First-principles data

formula	symmetry	method	net magnetic moment [μB/atom]	expt.
BaGaH<sub>5</sub> (barium gallium hydride)	#31	r²SCAN	0.00	-
Gd-Hg compound GdHg	#221	GGA-PBE	3.72	-
Rb2CuHgBr6	P1	r2SCAN+rVV10	0.00	-
VRuPt	Imm2	r²SCAN	0.00	-
Na<sub>2</sub>Os<sub>2</sub>O<sub>9</sub> (sodium osmium oxide)	#148	r²SCAN	0.00	-
CaReO<sub>3</sub> (calcium rhenium oxide)	#148	r²SCAN	0.00	-
ordered Rb<sub>0.4</sub>K<sub>1.6</sub>O	#87	r²SCAN	0.00	-
Li2Ni4TeO8	I4/mmm	r2SCAN+U	0.00	-
Ni-Ga compound Ni<sub>3</sub>Ga	#225	r²SCAN	0.00	Ni3Ga (Pm-3m): saturation moment per atom = 0.029 μB (doped with 0.1 at.% Fe; printed per Fe atom, magnetization)
(C4H4N2)(C2N2S)2	P-1	r2SCAN+D4	0.00	-
Li-Pt-Cu compound LiPt<sub>2</sub>Cu	#194	r²SCAN	0.00	-
Cu<sub>4</sub>WSe<sub>5</sub> (copper tungsten selenide)	#82	r2SCAN+rVV10	0.00	-